Computed values

We ran optB88-vdW//r²SCAN+rVV10 on the reaction C5H7O2* + H2 → Hacac + H* at a full inhibitor layer of acetylacetone (enol) (bound by Hacac → C5H7O2* + ½ H2; 2.4 per nm²) on Pt (111), bare (supercell area of 1.67 nm²) (remark: r2SCAN+rVV10 missed its lab check on layers' densities and losses) and found that its ΔE, separated reactants → adsorbed products is -0.40 eV, its reaction energy including product desorption, relative to the separated reactants is 0.62 eV and its by-product desorption energy is 1.02 eV.

We ran r²SCAN+rVV10 on the reaction F* + HfCl4 → Cl* + HfFCl3 at a full inhibitor layer of (dimethylamino)trimethylsilane (bound by SiMe3(NMe2) → SiMe3(NMe2)*; 0.9 per nm²) on amorphous Al2O3 surface with 7.2 F atoms per nm² (supercell area of 1.11 nm²) (remark: not checked against measurements; one patch of a glass that a learned potential made; the slab has a lower form) and found that its ΔE, separated reactants → adsorbed products is -1.41 eV and its reaction energy including product desorption, relative to the separated reactants is 0.01 eV.

We ran r²SCAN+rVV10 on the reaction Ru(acac)3 → C15H20O6Ru* + H* (by C-H scission; Ru(acac)3 = tris(acetylacetonato)ruthenium) on bare Cu(111) (1.48 nm² cell) (remark: not checked against measurements) and found that its ΔE, separated reactants → adsorbed products is -1.27 eV.

When the reaction Si-H* + Si3H8 → Si-SiH3* + SiH3(SiH3) on H-terminated Si(110) (one H per top-layer Si atom) (supercell area of 1.25 nm²) is calculated with ωB97M-V//r²SCAN+rVV10 (remark: not checked against measurements), the ΔE, separated reactants → adsorbed products is -0.43 eV, the reaction energy including product desorption, relative to the separated reactants is -0.19 eV and the by-product desorption energy is 0.24 eV.

We ran HSE06-D3(BJ)//r²SCAN+rVV10 on the reaction Mo(MeCp)(CO)2(NO) → Mo(MeCp)(CO)(NO)* + CO (Mo(MeCp)(CO)2(NO) = dicarbonyl(methylcyclopentadienyl)(nitrosyl)molybdenum) at a full inhibitor layer of bis(dimethylamino)dimethylsilane (bound by SiMe2(NMe2)2 + H* → SiC4H12N* + C2H7N; 2.1 per nm²) on a-SiO2 (4.1 OH/nm²) (supercell area of 1.45 nm²) (remark: not checked against measurements; one patch of a glass that a learned potential made; the slab has a lower form) and found that its ΔE, separated reactants → adsorbed products is 1.51 eV.

When the reaction C3H9Si* → CH3* + C2H6Si* at a full inhibitor layer of chlorotrimethylsilane (bound by SiMe3Cl → SiC3H9* + Cl*; 2.0 per nm²) on Mo (110), bare (supercell area of 1.54 nm²) is calculated with optB88-vdW//r²SCAN+rVV10 (remark: r2SCAN+rVV10 missed its lab check on layers' densities and losses; the products may lie far above their lowest places), the energy of reaction to the adsorbed products is 0.09 eV.

We ran optB88-vdW//r²SCAN+rVV10 on the reaction MoCp2H2 → C10H11Mo* + H* (by C-H scission; MoCp2H2 = bis(cyclopentadienyl)dihydridomolybdenum) at a full inhibitor layer of aniline (bound by aniline → C6H6N* + ½ H2; 2.7 per nm²) on bare W(110) (1.48 nm² cell) (remark: not checked against measurements; the inhibitors move aside, over an unknown barrier) and found that its ΔE, separated reactants → adsorbed products is -0.17 eV.

When the reaction HfCl4 → HfCl3* + Cl* at a full inhibitor layer of 1,2-ethanedithiol (bound by ethanedithiol + OH* → C2H5S2* + H2O; 3.3 per nm²), less one molecule per cell, on a-HfO2 (6.7 OH/nm²) (supercell area of 1.19 nm²) is calculated with optB88-vdW//r²SCAN+rVV10 (remark: not checked against measurements; one patch of a glass that a learned potential made; the inhibitors move aside, over an unknown barrier), the ΔE, separated reactants → adsorbed products is -1.27 eV.

When the reaction Cl* + RuO4 → RuO4Cl* (bound by one of its O in the place of that Cl) on β-Si3N4(0001) with 6.0 Cl and 6.0 NH per nm² (1.50 nm² cell) is calculated with rev-vdW-DF2//r²SCAN+rVV10 (remark: not checked against measurements), the ΔE, separated reactants → adsorbed products is 0.23 eV.

We ran ωB97M-V//r²SCAN+rVV10 on the reaction Ru(tmm)(CO)3 → Ru(tmm)(CO)2* + CO (Ru(tmm)(CO)3 = tricarbonyl(trimethylenemethane)ruthenium) on 4H-SiC(0001):H (one Si–H bond per topmost Si) (supercell area of 0.98 nm²) (remark: not checked against measurements; on the hexagonally stacked one of this polytype's two terraces) and found that its ΔE, separated reactants → adsorbed products is 0.65 eV, its reaction energy including product desorption, relative to the separated reactants is 0.81 eV and its by-product desorption energy is 0.15 eV.

When the reaction Co(CO)2(C5H4)* + H2 → Co(CO)(C5H4)(H2)* + CO (with the co-reactant's H-H bond parted) on Cu2O(100) with 5.6 bridging OH per nm² (a model of copper's native oxide), carrying the product of CoCp(CO)2 → C7H4CoO2* + H* (by C-H scission) (1.43 nm² cell) is calculated with r²SCAN+rVV10 (remark: not checked against measurements; the precursor's own reaction is doubtful), the ΔE, separated reactants → adsorbed products is 0.76 eV, the reaction energy including product desorption, relative to the separated reactants is 1.02 eV, the ΔE, separated reactants → separated products, annealed surface is 0.90 eV and the by-product desorption energy is 0.26 eV.

When the reaction pyridine → C5H4N* + H* (by C-H scission, with the H going to the surface's N) on bare cubic TaN(100), distorted (1.54 nm² cell) is calculated with RPBE//r²SCAN+rVV10 (remark: not checked against measurements; a structure isn't fully relaxed; its electronic state is in doubt; the ideal slab's distortion is peculiar to this cell), the reaction energy from the separated reactants to the adsorbed products, with the surface annealed is -0.21 eV.

When the reaction N-H* + MoOCl4 → N-MoCl4(OH)* on NH/TiN(111) (1 ML, adsorbed at the next-layer N sites) (supercell area of 0.93 nm²) is calculated with RPBE//r²SCAN+rVV10 (remark: not checked against measurements), the ΔE, separated reactants → adsorbed products is 0.33 eV.

We ran rev-vdW-DF2//r²SCAN+rVV10 on the reaction Ru(EtCp)2 → C14H17Ru* + H* (by C-H scission; Ru(EtCp)2 = bis(ethylcyclopentadienyl)ruthenium) at a full inhibitor layer of aniline (bound by aniline + OH* → C6H6N* + H2O; 2.7 per nm²), less one molecule per cell, on Mo native oxide, modeled as a-MoO3 with 4.1 OH/nm² (supercell area of 1.46 nm²) (remark: not checked against measurements; a structure isn't fully relaxed; its electronic state is in doubt; one patch of a glass that a learned potential made) and found that its ΔE, separated reactants → adsorbed products is -0.09 eV.

We ran rev-vdW-DF2//r²SCAN+rVV10 on the reaction MoO2Cl2 → MoOCl2* + O* at a full inhibitor layer of (dimethylamino)trimethylsilane (bound by SiMe3(NMe2) → SiC5H14N* + ½ H2; 0.9 per nm²) on bare NiSi(010) surface, indexed in Pnma with b as the shortest axis (supercell area of 1.13 nm²) (remark: not checked against measurements; the slab has a lower form) and found that its ΔE, separated reactants → adsorbed products is -2.62 eV.

We ran optB88-vdW//r²SCAN+rVV10 on the reaction Mo(MeCp)(CO)2(NO) → Mo(CO)2(NO)* + MeCp* (Mo(MeCp)(CO)2(NO) = dicarbonyl(methylcyclopentadienyl)(nitrosyl)molybdenum) on amorphous WO3 surface bearing 4.1 OH groups per square nanometer, a model of the native oxide on W metal (supercell area of 1.46 nm²) (remark: not checked against measurements; one patch of a glass that a learned potential made) and found that its ΔE, separated reactants → adsorbed products is 0.01 eV.